DFT results

Task: estimate the optB86b-vdW result for HfTi15Zn8N8 in P3m1.
Answer: density of states within about 0.4 eV of the Fermi level 0.555 states/eV per atom

Q: What does rMS-RPBEl give for Rb2Hg2SnI4(101) in I4/mmm, tetragonal (18.8 Å thick film)?
A: The electron affinity is 3.93 eV.

Q: What does HSE06 hybrid DFT give for SrAuAs(11-20) in P-6m2, hexagonal (11.0 Å thick film)?
A: The theoretical band gap is 0.00 eV.

Task: estimate the r2SCAN+SOC result for MgAg3(0001) in P6_3/mmc, hexagonal (9.5 Å thick film).
Answer: work function 4.31 eV

Q: What does DFT (PBEsol) give for PbGeN6Br2 in Pm, monoclinic?
A: The volume is 17.3 Å³ per atom.

Task: estimate the r2SCAN+D3(BJ)-ATM result for TaAgS2(10-10) in P6_3/mmc, hexagonal (11.4 Å thick film).
Answer: work function 4.31 eV

Task: estimate the r2SCAN meta-GGA result for Co2Ru4Ni6Cu3 in C2/m.
Answer: density of states within about 0.4 eV of the Fermi level 0.940 states/eV per atom, spin polarisation near the Fermi level -28.94 % and largest spin moment on one atom 1.676 μB

Task: estimate the r2SCAN meta-GGA result for neutral boron at an interstitial site (B_i) in MoSi in P4/nmm, tetragonal (periodic cell with 32 atoms).
Answer: density of states within about 0.4 eV of the Fermi level 0.351 states/eV per atom

Q: What does r2SCAN+SOC give for BaTlSb in P6_3mc, hexagonal (remark: doubtful: it includes the strain energy of another functional's geometry)?
A: The formation energy is -0.84 eV per atom.

Q: What does MS2 give for a neutral F vacancy in Mg2PbF6 in P-31m (27-atom cell, from the pure elements) (remark: doubtful: it includes the strain energy of another functional's geometry)?
A: The formation energy is 5.97 eV.

Task: estimate the r2SCAN meta-GGA result for Ag2HgGeSe2Te2(110) in Fmm2, orthorhombic (6.1 Å thick film) (remark: doubtful: the cells may differ in a second way, such as a distortion that only some of them made, so their differences needn't come from the stated change).
Answer: ionization potential 5.57 eV

Q: What does SevenNet-0 (machine-learned potential) give for a neutral potassium monovacancy (V_K) in trigonal K2GeF6 (vs. pure elements, 27 atoms/cell)?
A: The formation energy is 5.42 eV.